compound, space group, measured, theory, result
monoclinic TlSbSe2, P2_1/m, "TlSbSe2 (monoclinic, P21): band gap 0.82 eV (single crystal)", HSE06, calculated band gap 0.98 eV
tetragonal Au8Pd4Ba, I4/mmm, -, r²SCAN, unscreened plasma energy of free electrons 4.42 eV; least unscreened plasma energy over polarisations 3.96 eV; plasmonic quality −ε1/ε2 at 633 nm 0.26; sunlight absorbed by an opaque piece 41 %; daylight through a 10 nm film 32 %; width of hyperbolic range 0.00 eV
monoclinic ThCu2K2Te4, C2/m, -, r2SCAN+rVV10, mean Bader charge (K) 0.80 e; mean Bader charge (Cu) 0.20 e; mean Bader charge (Th) 2.01 e; mean Bader charge (Te) -1.00 e
La2Os2Cl, P63/mmc, -, r2SCAN+rVV10, mean Bader basin volume (La) 23.7 Å³; mean Bader basin volume (Os) 24.9 Å³; mean Bader basin volume (Cl) 32.2 Å³
monoclinic NaAl2O6P, C2/c, -, r²SCAN, electron mass (at 5° from the normal to the ab plane) 0.46 m_e; electron mass (along b) 0.48 m_e; electron mass (at 5° from a) 0.52 m_e
monoclinic C12H16OSi, P2_1, -, r2SCAN+rVV10, volume 9.0 Å³/atom
Sc5FeCu4, P4/mmm, -, r²SCAN, colour CIELAB (L*) 69; colour CIELAB (a*) 3; colour CIELAB (b*) 7; colour CIELAB (C*) 7
cubic InCu4Ge, F-43m, -, r²SCAN, elastic constant (C11) 152 GPa; elastic constant (C12) 101 GPa; elastic constant (C44) 52.3 GPa